Calculated properties

[DFT (r2SCAN)] Ta substituting for Si at the (113) twin boundary in C54 TiSi2, 1.4 solute atoms per nm², with a the shortest axis and c the longest: minimum Ta–Si separation = 2.65 Å, minimum Ta–Ti separation = 2.79 Å, Q_Bader of solute Ta = 0.68 e, dilation normal to the GB plane relative to the clean GB = 0.07 Å